Simulation summary

a single Si adatom on graphene by r2SCAN+rVV10 -> distance to the nearest C atom (at its lowest site) 2.24 Å, height above the clean surface's outermost atom (at its lowest site) 2.30 Å, Bader charge (at its lowest site) 0.38 e, magnitude of its Hirshfeld spin moment (at its lowest site) 1.14 μB